1. TaNb₄Ge₃ in C2/c, neutral niobium-on-tantalum antisite (Nb_Ta), 32-atom cell: r2SCAN average displacement of first-nearest-neighbor atoms away from the defect site 0.000 Å, largest displacement of a host atom 0.010 Å
2. ordered Zr₀.₇₅Ti₀.₂₅Se₀.₂₅Te₁.₇₅ in P3m1, neutral zirconium-site vacancy (V_Zr) (site 3 of 3), 36-atom cell: r2SCAN+D3(BJ) average displacement of first-nearest-neighbor atoms away from the defect site 0.383 Å, largest displacement of a host atom 0.943 Å